Computed values

Ba2GaSbS5(100) surface [Pnma, No. 62], top layer S, then Sb, from the bulk band edges
functional: r2SCAN+rVV10
CBM depth below vacuum: 3.68 eV

Ca5SnTe6(101) surface [C2/m, No. 12], top layer Ca2Te2 (out of Ca5SnTe6), then Ca5SnTe6, from the bulk band edges
functional: r2SCAN+rVV10
CBM depth below vacuum: 2.53 eV

ordered Cd0.5Zn0.5O(100) surface [Pna21, No. 33], top layer CdZnO, then O, from the bulk band edges
functional: HSE06 hybrid DFT
CBM depth below vacuum: 4.97 eV

silver titanate (Ag2TiO3) [C2/c, No. 15], (110) surface plane, top layer Ag, then O and TiO, from the bulk band edges
functional: r2SCAN meta-GGA
CBM depth below vacuum: 4.02 eV

Sr4ZrTi3O12 [P4/mmm], (100) surface, ending in Sr4O4 over ZrTi3O8, from the bulk band edges
functional: HSE06 hybrid DFT
CBM depth below vacuum: 1.39 eV

Cs2Ni(NO3)4 [P-1], (010) surface, ending in O (out of 3 O) over N, 2 O (out of 3 O) and O, from the bulk band edges
functional: HSE06 hybrid DFT
CBM depth below vacuum: 2.82 eV

Zn4P6N12Te(211) surface [I-43m, No. 217], top layer a half layer of N, then 2 P, from the bulk band edges
functional: r2SCAN meta-GGA
CBM depth below vacuum: 2.03 eV

Pb3P2S8(100) surface [P213, No. 198], top layer S (out of 3 S), then S, Pb, 2 S (out of 3 S) and P, from the bulk band edges
functional: r2SCAN+rVV10
CBM depth below vacuum: 3.67 eV

trititanium pentoxide (Ti3O5) [C2/m, No. 12], (010) surface plane, top layer Ti3O5, then Ti3O5, from the bulk band edges
functional: r2SCAN+U
CBM depth below vacuum: 3.23 eV

tin(IV) selenite (Sn(SeO3)2) [P21/c, No. 14], (011) surface plane, top layer O, then Se and O, from the bulk band edges
functional: HSE06 hybrid DFT
CBM depth below vacuum: 3.88 eV

Sr6Co(CN2)2N3(110) surface [P21212, No. 18], top layer Sr, then N, from the bulk band edges
functional: HSE06 hybrid DFT
remark: The ionisation energy lies outside the usual range, so it may be wrong
CBM depth below vacuum: 0.35 eV

C12H8N4S4Zn(100) surface [C2/c, No. 15], top layer S, then CH, from the bulk band edges
functional: HSE06 hybrid DFT
CBM depth below vacuum: 3.31 eV